Calculated properties

We ran WC on the (111) surface of Ra2Sn (Fm-3m) (14.7 Å film) (remark: doubtful: it includes the strain energy of another functional's geometry) and found that its E<sub>surf</sub> is 0.3 J/m².
We ran r²SCAN+D3(BJ) on neutral Va<sub>O</sub> (next to 1 Mo) in In<sub>2</sub>MoSbO<sub>8</sub> (Cmmm) (supercell of 24 atoms) (remark: not the ground state) and found that its total magnetic moment per cell is 2 μ_B and its largest single-site spin moment (m<sub>max</sub>) is 0.569 μ_B.
When Hf4SSe3Te4 (Pm) is calculated with HSE03, the DOS near E<sub>F</sub> (about ±0.4 eV) is 0.090 states/eV per atom.
We ran PET-OMAD-S (machine-learned potential) on Au<sub>8</sub>TaZr (Cmmm) and found that its formation enthalpy is -0.2 eV atom⁻¹.
We ran r²SCAN on NiY<sub>2</sub>N<sub>2</sub>(001) (I4/mmm) (film thickness 11.9 Å) and found that its average distance from each atom to its closest neighbor is 2.088 angstrom, its film thickness t from the outermost nuclear positions is 9.834 angstrom and its min. internuclear distance is 1.897 angstrom.
We ran r²SCAN+rVV10 on Co<sub>8</sub>NbTa<sub>2</sub>Ti (Pmm2) and found that its DOS near E<sub>F</sub> (about ±0.4 eV) is 1.075 states/eV per atom, its spin polarisation in the vicinity of the Fermi level is 1.08 % and its largest single-site spin moment (m<sub>max</sub>) is 1.560 μ_B.
We ran r²SCAN on K substituting for Y (8-fold site) in Y5Ge3 (P63/mcm) (1 in 20) and found that its unit-cell parameter a is 8.522 angstrom, its unit cell dimension c is 6.486 angstrom, its average bond length at the dopant site (8 nearest neighbors) is 3.218 angstrom and its relative change in mean atomic volume is 1.285 %.
When Ba2TeS4 (P21/m) is calculated with r²SCAN, the computed largest gap near E<sub>F</sub> is 1.758 eV and the computed HOMO-LUMO gap is 1.758 eV.